Simulation summary

When interfacial S at coincident Ir(111)/TiN(001) (1 solute per 1.02 nm², 16:11 surface unit cell match, twist angle 4.3°, TiN strain 3.6% and 0.3%) is calculated with r2SCAN meta-GGA (remark: not checked against measurements; an idealized interface, with no sites tried inside the TiN), the free-surface segregation energy from a substitutional site in bulk Ir (negative if bound) (solute on the Ir fracture surface) is -5.05 eV.
When Cu substituting for Al at the (110) antiphase boundary in IrAl [Pm-3m, cubic] (R = 1/2[1-11], after in-plane sliding away from the ideal structure) is calculated with r2SCAN meta-GGA (remark: not checked against measurements; the reference site may not be converged), the segregation energy (on the site nearest the fault plane, negative if bound) is 0.776 eV and the segregation energy (on the lowest site near the fault, negative if bound) is 0.399 eV.